W2TiSiC4 [P3m1] / r2SCAN+rVV10 (remark: doubtful: the average over energy may be far from the value at the Fermi level itself, and can even change the other way) / average DOS within approximately ±0.4 eV of the Fermi level: 0.401 states/eV per atom